First-principles data

PBEsol on HSE06 geometries predicts that a pair made of nitrogen substituting for oxygen and magnesium substituting for hafnium (N<sub>O</sub>–Mg<sub>Hf</sub>) in monoclinic HfO<sub>2</sub> (P2<sub>1</sub>/c) (+2 charge state, spin-1/2, at the O site with 3 Hf neighbors at an average distance of 2.08 Å, near-C1 symmetry) has a combined contribution of all hafnium atoms to the net spin magnetisation of 0.06 electrons, a combined contribution of all magnesium atoms to the net spin magnetisation of 0.02 electrons, a combined contribution of all nitrogen atoms to the net spin magnetisation of 0.50 electrons and a combined contribution of all oxygen atoms to the net spin magnetisation of 0.41 electrons.